Calculated properties

Lu4HfN5 (I4/mmm), (001) surface / DFT-r2SCAN (remark: on the first side of (001), next to Lu and N) / energy barrier for H$_2$ dissociation from the molecularly adsorbed state (r²SCAN) 0.47 eV / r2SCAN E$_{act}$ for surface dissociation of H$_2$ (gas-phase initial state) 0.38 eV / final-state energy for H$_2$ dissociation onto adjacent sites (r2SCAN) 0.16 eV / transition-state energy E$_{TS}$ for dissociative adsorption of H$_2$ (r²SCAN) 0.38 eV
Co$_2$MnAl (Fm-3m), (110) facet / DFT-r2SCAN (remark: on (110), next to Mn) / energy barrier for H$_2$ dissociation from the molecularly adsorbed state (r²SCAN) 0.00 eV / transition-state energy E$_{TS}$ for dissociative adsorption of H$_2$ (r²SCAN) -0.11 eV